When the gas-phase ligand exchange Hf(N(CH$_{3}$)$_{2}$)4 + SiH$_{2}$Cl$_{2}$ → Hf(N(CH$_{3}$)$_{2}$)3Cl + SiH$_{2}$ClN(CH$_{3}$)$_{2}$ is calculated with ωB97X-D3(BJ), the r(Hf–Cl) for the bond formed in the first product is 2.41 Å, the Hf-Cl Mayer BO (bond formed, product 1) is 1.01, the Hirshfeld partial charge on the Hf atom of the first product is 0.65 e, the new Si–N bond length in the second product is 1.70 Å, the MBO(Si–N) for the new bond in the second product is 1.21 and the Hirshfeld atomic charge of Si in the second reaction product is 0.36 e.